DFT results

Task: estimate the r2SCAN+rVV10 result for Cs<sub>2</sub>TiVCl<sub>6</sub> (space group #164).
Answer: volume per atom 26.8 Å³/atom

Task: estimate the DFT (r2SCAN) result for silver trifluoride (space group #178).
Answer: volume per atom 14.1 Å³/atom

Task: estimate the DFT-PBE result for Th<sub>3</sub>MnAl<sub>3</sub>Ge<sub>2</sub> (space group #189).
Answer: E<sub>form</sub> -0.54 eV atom⁻¹

Task: estimate the DFT (r2SCAN) result for Rh<sub>3</sub>P<sub>2</sub> (space group #115).
Answer: bulk elastic modulus 222 GPa

Q: What does DFT-PBE give for epsilon-FeSi-type nickel monosilicide?
A: The E<sub>form</sub> is -0.40 eV atom⁻¹.
As measured, NiSi (Pnma) has a formation enthalpy of -0.444 eV/atom (298 K).

Task: estimate the DD-r2SCANH with spin-orbit coupling result for Sn<sub>5</sub>O<sub>6</sub> (space group #14).
Answer: DD-r2SCANH minimum direct gap minus fundamental gap 0.12 eV

Task: estimate the DFT (r2SCAN) result for NaTiS2 (space group R-3m).
Answer: volume per atom 18.0 Å³/atom

Task: estimate the DFT (r2SCAN) result for CuScO3 (space group R3c).
Answer: density ρ 4.99 g/cm^3 and crystal binding energy relative to isolated atoms 5.45 eV atom⁻¹

Q: What does G0W0 with spin-orbit coupling give for Li<sub>2</sub>MgSnSe<sub>4</sub> (space group #7)?
A: The theoretical E<sub>g</sub> is 3.47 eV.
As measured, Li2MgSnSe4 (orthorhombic) has a band gap of 2.62 eV.

Q: What does DFT (r2SCAN) give for CaRe<sub>2</sub>O<sub>6</sub> (space group #14)?
A: The E<sub>form</sub> is -2.08 eV atom⁻¹.

Q: What does hybrid DFT (HSE06) give for NaMnCr<sub>3</sub>S<sub>6</sub> (space group #5)?
A: The theoretical E<sub>g</sub> is 1.88 eV.

Q: What does r2SCAN+rVV10 give for K<sub>2</sub>LiLaBi<sub>2</sub> (space group #115)?
A: The net magnetization is 0.00 μ_B/atom.

Q: What does r2SCAN+rVV10 give for MgGaSe<sub>2</sub>Br (space group #122)?
A: The volume per atom is 26.4 Å³/atom.

Task: estimate the DFT (r2SCAN) result for CsPdInF<sub>6</sub> (space group #216).
Answer: largest atom-resolved magnetic moment 1.45 μB, saturation magnetization 0.00 T and magnetic energy difference ΔE = E<sub>other</sub> − E<sub>FM</sub> (lowest-energy other order) -25 meV per magnetic atom

Task: estimate the DFT (r2SCAN) result for RbLi3Br4 (space group I-42m).
Answer: E<sub>form</sub> -1.76 eV atom⁻¹

Task: estimate the PBE+U result for LiMnFe<sub>4</sub>O<sub>8</sub> (space group #12).
Answer: largest atom-resolved magnetic moment 3.85 μB, saturation magnetization 0.31 T and magnetic energy difference ΔE = E<sub>other</sub> − E<sub>FM</sub> (lowest-energy other order) -265 meV per magnetic atom

Task: estimate the DFT (r2SCAN) result for NaSn<sub>4</sub>(PO<sub>4</sub>)<sub>3</sub> (space group #161).
Answer: density ρ 3.98 g/cm^3, decomposition energy ΔE<sub>d</sub> (compound minus competing phases) -22 meV/atom and crystal binding energy relative to isolated atoms 4.99 eV atom⁻¹
Measurements on NaSn4(PO4)3 (R3c) find a density of 4.099 g/cm³ (calculated from X-ray cell, X-ray diffraction).

Q: What does DFT (r2SCAN) give for Yb-123 (Ba<sub>2</sub>YbCu<sub>3</sub>O<sub>7</sub>)?
A: The volume per atom is 13.1 Å³/atom.

Task: estimate the DFT-PBE result for CaFeO<sub>2</sub>Cl (space group #12).
Answer: density ρ 3.28 g/cm^3, decomposition energy ΔE<sub>d</sub> (compound minus competing phases) -14 meV/atom and crystal binding energy relative to isolated atoms 4.90 eV atom⁻¹

Task: estimate the r2SCAN+rVV10 result for AgAuBr<sub>4</sub> (space group #15).
Answer: density ρ 6.42 g/cm^3, decomposition energy ΔE<sub>d</sub> (compound minus competing phases) 42 meV/atom and crystal binding energy relative to isolated atoms 2.40 eV atom⁻¹

Task: estimate the DFT (r2SCAN) result for UIrPN (space group #129).
Answer: volume per atom 15.6 Å³/atom

Q: What does r2SCAN+D4 give for PSBr<sub>7</sub> (space group #12)?
A: The theoretical E<sub>g</sub> is 1.43 eV.

Q: What does hybrid DFT (HSE06) give for NaAlSn<sub>2</sub>S<sub>6</sub> (space group #122)?
A: The theoretical E<sub>g</sub>^dir is 3.41 eV.

Q: What does r2SCAN+U give for Fe<sub>3</sub>Cr<sub>3</sub>O<sub>8</sub> (space group #166)?
A: The E<sub>form</sub> is -2.01 eV atom⁻¹.